Calculated properties

We ran HSE06 on near-interfacial V_O defect with one N atom added, a-Al2O3 on a-In3GaZn2O8 (2.6 Å into the amorphous In3GaZn2O8 from interface 1) (remark: one site in one model; a metastable level; the glass itself may hold the carrier; the defect moves or rebonds away from this site; includes a wider rearrangement of the stack; this method missed its lab check) and found that its ε(+4/+3) − E_VBM, a-In3GaZn2O8 is 2.14 eV. We ran r2SCAN on substitutional zinc (Zn_Hf) near the interface in an amorphous HfO2-on-In3GaZn2O8 stack, both layers amorphous (2.5 Å into the amorphous HfO2 from interface 2, at a site bonded to 7 O) (remark: one site in one model; includes a wider rearrangement of the stack; involves a charge at which the stack's own anions bond to each other; the same calculation in HSE06 missed its lab check) and found that its ε(0/-2) − E_VBM, a-In3GaZn2O8 is 0.61 eV.